Formula, System, Functional, Remark, Result
bare GaN(10-10), "band of the Ga-Cl stretch of Cl bonded to Ga (one mode per cell) at the reacting site after the step HfCl4 → HfCl3* + Cl*, 1.0 nm² cell", DFT (PBEsol), "not checked against measurements; the product may have lower forms; less sure, as it couples to atoms that were held; rough, from few k-points", total in-plane IR intensity per cell (both components added) 27 km/mol
amorphous InGaZnO4 cooled from the melt at 3 K/ps, "O atom (of a hydroxyl; neighbours Ga at 1.95 Å (which has 5 O), In at 2.12 Å (6 O); H at 0.982 Å; 0.98 Å from the defect) at interstitial H (charge +1; as a hydroxyl; nearest metals Ga at 2.3 Å, Ga at 2.6 Å, In at 2.8 Å, Zn at 2.9 Å and In at 3.0 Å), spectral broadening 1 eV, measured ZnO peak used as the energy calibration standard", LAK with a full core hole on r2SCAN geometries, such values missed their lab check; a learned potential made the glass; includes a lasting rearrangement of the glass, rising-edge energy at 0.25 Mb in the O K-edge absorption spectrum 533.53 eV; spectral centroid Ec of the oxygen K-edge absorption in the range 528 to 548 eV 539.70 eV; position of the 1st of 2 absorption peaks at the O K edge 535.6 eV; absorption peak position E_peak at the O K edge (peak 2 of 2) 538.4 eV